Q: What does r2SCAN give for InGaAsSb (space group Cc) (remark: without LO-TO splitting)?
A: The highest-frequency Γ mode without LO–TO splitting is 246 cm-1.

Q: What does r2SCAN give for Ba2Zn2SiGa (space group P-6m2)?
A: The density ρ is 5.013 g/cm3, the mean NN distance is 2.853 Å, the unit-cell edge length a is 4.371 Å, the c-axis length is 10.08 Å and the average distance from the Ga site to its 3 nearest neighbors is 2.523 Å.

Task: estimate the SCAN+rVV10 result for GdScO₂ (space group R-3m, rhombohedral) (at 12 GPa).
Answer: highest spin moment of any atom 6.834 μ_B

Task: estimate the LDA result for Ge₂N₂O (space group Cmc2₁, orthorhombic) (+2% uniaxial strain along [010], other dimensions held).
Answer: strain energy 2.399 meV atom⁻¹ and uniaxial normal stress (compression negative) 3.249 GPa

Task: estimate the HSE06 result for PbLaAuSeTe₂ (space group Cmcm, orthorhombic) (on the lattice of PbLaAgSeTe2).
Answer: theoretical Eg (direct) 1.324 eV

Task: estimate the LDA result for AuCoO₂ (space group R-3m, rhombohedral).
Answer: cell volume per atom 10.6 Å^3/atom

Task: estimate the LDA result for ZrMo₂Se₈ (space group P-3m1, trigonal).
Answer: cell volume per atom 26.1 Å^3/atom

Task: estimate the r2SCAN+SOC result for delta-Pd2Al3 (space group P-3m1) (at 1.5 GPa).
Answer: DOS within ~0.2 eV of EF 0.214 states/eV per atom

Q: What does r2SCAN give for Hf2VAu (space group P4/mmm) (on the lattice of Ti2VAu)?
A: The DOS within ~0.2 eV of EF is 0.870 states/eV per atom, the average electron speed at the Fermi level is 3.919 10⁵ m/s, the free-carrier plasma energy averaged over all directions is 5.508 eV, the intraband plasma frequency ωp (E ∥ ab) is 5.729 eV, the ωp ∥ c is 5.037 eV and the ρ0λ averaged over transport directions is 7.852 10⁻¹⁶ Ω m².

Q: What does r2SCAN give for Au₃Ag (space group Pmm2, orthorhombic) (at 1.5 GPa) (remark: without LO-TO splitting)?
A: The highest-frequency Γ mode without LO–TO splitting is 154 cm-1.

Task: estimate the GAM result for LiRh₂Al (space group Fm-3m, cubic).
Answer: ΔEf -0.51 eV per atom

Task: estimate the LDA result for Co₂ZnSi₂ (space group P4/mbm, tetragonal).
Answer: DOS within ~0.2 eV of EF 0.355 states/eV per atom

Task: estimate the PBEsol+SOC result for L10 NbIr.
Answer: lowest optical phonon frequency at Γ (imaginary shown as negative) 151.0 cm-1

Task: estimate the r2SCAN result for NaZnCdGaO₄ (space group I-4, tetragonal).
Answer: cell volume per atom 13.3 Å^3/atom

Task: estimate the rVV10 result for Mg₂Al₂S₃Te₂ (space group P-3m1, trigonal) (-0.8% biaxial strain in the (0001) plane).
Answer: cell volume per atom 24.3 Å^3/atom

Q: What does r2SCAN give for Sr₂Mg₂PdPtSi₄ (space group C222, orthorhombic) (+0.75% biaxial strain in the (100) plane) (remark: without LO-TO splitting)?
A: The highest-frequency Γ mode without LO–TO splitting is 382 cm-1.

Q: What does PET-OMat-S (machine-learned potential) give for Sc₂CoIn (space group P4/mmm, tetragonal) (-1% biaxial strain in the (100) plane)?
A: The cell volume per atom is 18.7 Å^3/atom.

Q: What does r2SCAN give for NbRh₂ (space group P6₃/mmc, hexagonal)?
A: The cell volume per atom is 15.1 Å^3/atom.

Q: What does PET-MAD-S 1.6 (machine-learned potential) give for ordered AlP₀.₅Sb₀.₅ (space group Pmc2₁, orthorhombic)?
A: The cell volume per atom is 24.7 Å^3/atom.

Task: estimate the SOGGA11 result for Ba2SrRuO6 (space group I4/m) (-1.5% biaxial strain in the (001) plane) (remark: not the ground state).
Answer: magnetic moment 0.20 μ_B/atom

Q: What does r2SCAN give for La₃YRh₄ (space group Cm, monoclinic)?
A: The density ρ is 8.304 g/cm3, the mean NN distance is 2.874 Å, the unit-cell edge length a is 7.881 Å, the lattice parameter b is 8.308 Å, the c-axis length is 5.938 Å and the cell angle beta (conventional cell) is 109.3 degrees.

Q: What does rev-vdW-DF2 give for HfS₂ (hafnium(IV) sulfide) (space group R-3m, rhombohedral) (-0.5% uniaxial strain along [0001])?
A: The strain energy is 0.116 meV atom⁻¹ and the uniaxial normal stress (compression negative) is -0.179 GPa.

Task: estimate the TASK result for CuCNSe (space group R3m, rhombohedral).
Answer: direction-averaged hole mass mh (harmonic mean) 0.583 m₀

Task: estimate the PBEsol result for CoAuBi3 (space group P21/m).
Answer: bulk modulus 63 GPa

Task: estimate the r2SCAN result for CuAl3 (space group C2/m).
Answer: average distance from the Cu site to its 12 nearest neighbors 2.734 Å

Q: What does DD-r2SCANH give for Ba2AlTaO6 (space group Fm-3m)?
A: The theoretical Eg (direct) is 6.098 eV.

Task: estimate the r2SCAN+rVV10 result for HfTaNbC₃ (space group P-3m1, trigonal).
Answer: cell volume per atom 11.5 Å^3/atom

Task: estimate the PBEsol result for BaCaAg₄S₄ (space group C2/m, monoclinic).
Answer: lowest optical phonon frequency at Γ (imaginary shown as negative) 45.18 cm-1

Q: What does SevenNet-0 (machine-learned potential) give for MgSiF₆ (magnesium fluosilicate) (space group R-3, rhombohedral)?
A: The shear modulus (VRH average) is 38.11 GPa, the Hill-averaged Young's modulus is 85.80 GPa, the C11 is 81.27 GPa, the C12 is -7.26 GPa, the C13 is 27.44 GPa and the C33 is 105.9 GPa.

Task: estimate the PBEsol result for ScInZn2Rh2O8 (space group C2/m).
Answer: polycrystalline P-wave velocity 6.155 km s⁻¹, shear sound speed (polycrystalline) 2.939 km s⁻¹ and Debye temperature ΘD from the average sound velocity 436.7 K

Task: estimate the r2SCAN result for Ca₂AuAg (space group P4/mmm, tetragonal).
Answer: bulk modulus 48 GPa

Task: estimate the rVV10 result for ordered Ge₀.₂₅Sn₀.₇₅O₂ (space group Pmmm, orthorhombic) (on the lattice of HfSn3O8) (remark: doubtful: the gap is so narrow that the bands may be crossed or inverted).
Answer: theoretical bandgap energy 0.11 eV